DFT results

r2SCAN+rVV10//rev-vdW-DF2 run on CF3C(O)CHC(CF)O adsorbed on Al/Cu-terminated θ-CuAl2(101) (remark: the same calculation in rev-vdW-DF2 missed its lab check) finished: reaction energy of formation from gaseous H₂O, CH₄, HF and H₂ = 7.93 eV